Calculated properties

According to transition-state theory on rev-vdW-DF2//r2SCAN+rVV10, the reaction Ru(CO)3(dmbd·H)* + H2 → Ru(CO)2(dmbd·H)(H2)* + CO on methylated amorphous SiO2 (a model of SiOCH), with 2.8 Si-CH3 and 1.4 OH per nm², carrying the product of O-H* + Ru(dmbd)(CO)3 → O-Ru(CO)3(dmbd·H)* (in-plane cell area 1.45 nm², pressure of the gas 10 Pa) (remark: not checked against measurements; one patch of a glass that a learned potential made; the ligand could probably leave far faster unaided; the saddle may be that of another motion; the slab may have a lower form; with estimated vibrations) has a lg(k/s⁻¹) for the reaction starting from the adsorbed state, 250 °C of -2.5. At the transition-state theory on ωB97M-V//r2SCAN+rVV10 level, the reaction [C2H3O2]* + HfCp2Me2 → Me* + [C2H3O2]Hf(C5H5)2Me (HfCp2Me2 = bis(cyclopentadienyl)dimethylhafnium) at a full inhibitor layer of acetic acid (bound by AcOH + NH2* → C2H3O2* + NH3; 4.3 per nm²) on amorphous Si3N4 with 4.3 NH2 and 4.3 NH per nm² (1.16 nm² cell, gas at 10 Pa) (remark: not checked against measurements; from a constrained structure, not a true saddle; its edge-sharing tetrahedra may be unusually reactive; one patch of a glass that a learned potential made; other bonds change too; the slab has a lower form; the true top may be higher; with estimated vibrations) shows a lg(k/s⁻¹) for the reaction starting from the adsorbed state, 250 °C of -14.5. According to transition-state theory on HSE06-D3(BJ)//r2SCAN+rVV10, the reaction O-[C5H13O2Si]* + Ru(EtCp)2 → O-Ru(EtCp)* + [C5H13O2Si]EtCp* (Ru(EtCp)2 = bis(ethylcyclopentadienyl)ruthenium) at a full inhibitor layer of trimethoxy(propyl)silane (bound by Si(nPr)(OMe)3 + H* → SiC5H13O2* + CH4O; 2.5 per nm²), less one molecule per cell, on amorphous HfO2 with 6.7 OH per nm² (1.19 nm² cell, gas at 10 Pa) (remark: not checked against measurements; from a constrained structure, not a true saddle; one patch of a glass that a learned potential made; with estimated vibrations) has a lg(k/s⁻¹) for the reaction starting from the adsorbed state, 250 °C of -46.1.